Computed values

aqueous cleavage of the In-O bond of In(OH)2(H2O)-OSi(OH)3 (a cluster model of a silicate of In) by acid hydrolysis with H3O⁺, explicit solvation by 3 extra waters, 1 molar etchant, hydrolytic mechanism by ωB97M-V/SMD//B3LYP-D4 (remark: this method missed its lab check; the metal has fewer neighbors than in many solids, so may react far more easily than its film; the metal may hold too few waters; ωB97M-V's barriers on metals are below measured ones; forms with a further bridge, which can be much lower, were left out) → gas-phase electronic part of the Gibbs energy barrier at 25 °C 40.7 kJ/mol, continuum solvation part of the Gibbs energy barrier at 25 °C 1.6 kJ/mol, zero-point part of the Gibbs energy barrier at 25 °C -2.6 kJ/mol, thermal enthalpy part of the Gibbs energy barrier at 25 °C -3.1 kJ/mol, entropic (-TΔS) part of the Gibbs energy barrier at 25 °C 5.7 kJ/mol